DFT results

Formula	Space group	Case	Functional	Result
W2TiSiC4	P3m1, trigonal	+2% biaxial strain in the (0001) plane	hybrid DFT (HSE06)	cell volume per atom 12.4 Å³/atom
CaZnIn	C2/m	-	DFT (PBEsol)	theoretical Eg 0.00 eV
CdZn2SeTe2	I-4m2, tetragonal	-	DFT (PBEsol)	orientationally averaged effective hole mass (harmonic average) 0.161 m_0; Hill-averaged shear modulus GH 20.55 GPa; Young's modulus (Voigt–Reuss–Hill average) 54.34 GPa; c11 84.08 GPa; c12 26.64 GPa
KRbLi2I4	Amm2, orthorhombic	-	PET-MAD-S 1.6 (machine-learned potential)	largest normal-mode wavenumber at the simulation cell's Brillouin-zone center 311.0 1/cm
Ba2SSe	R3m, rhombohedral	-	hybrid DFT (HSE06)	theoretical minimum direct energy gap 3.279 eV
Ca4RuIrRh2N4	Fmmm, orthorhombic	-	r2SCAN+SOC	D(E) averaged from about 0.4 eV below to about 0.4 eV above EF 0.433 states/eV per atom; mixing energy relative to Ca2IrRhN2 and Ca2RuRhN2 in the Pmmm structure -1.458 meV/atom
ScHfRuCu	F-43m, cubic	-	DFT (PBEsol)	ΔHf -0.42 eV/atom
CoRh2Ni	I-4m2, tetragonal	-	PBEsol+DMFT	long-time d-shell moment in the paramagnet (maximum over sites) 1.026 μ_B; largest instantaneous d-shell moment m_inst 1.742 μ_B; quasiparticle mass enhancement 2.014
BaCu2TiS3Se	P1, triclinic	-	DFT (PBEsol)	bulk elastic modulus 47 GPa
SrAgPdSi2	I-4m2	-	r2SCAN+SOC	theoretical Eg 0.00 eV
zinc-blende BeS	F-43m	-2% uniaxial strain along [110]	r2SCAN+D3(BJ)	strain energy 3.475 meV/atom; stress along the uniaxial loading direction (positive for tension) -3.785 GPa
Sn3SSe5	R3, rhombohedral	+2.4% shear strain between [1-100] and [11-20]	rVV10	strain energy 1.577 meV/atom; stress in shear 0.795 GPa